Compound; Space group; System; Functional; ΔE_ads of undissociated CO2 at the RPBE level [eV]
CrRhO3; R-3; (0001)-oriented surface; RPBE; -0.19
Sc3S4; I4/mmm; (100)-oriented surface; RPBE; -0.10
Li2FeCr3O8; C2/m; (001)-oriented surface; RPBE; -0.24
CaNi35Zn22Ge6; Cmmm; (001)-oriented surface; RPBE; -0.38
MgNi8Zn10Ga2Ge3; Cm; (110) surface; RPBE; -0.15
YPt2Cu6Au4; Immm; (001)-oriented surface; RPBE; -0.69
Chevrel-phase ThMo6S8; -; (11-20)-oriented surface; RPBE; -0.15
Ba2Pd3PtTl2In2; Pm; (100)-oriented surface; RPBE; -0.72
CaBe2Ge2-type LaNi2As2; -; (112)-oriented surface; RPBE; -0.69
Na4Pd2Pt2InGa; P2/m; (001) surface; RPBE; -1.00
Ca2CoAlCr2O8; P2_1/c; (011)-oriented surface; RPBE; -0.25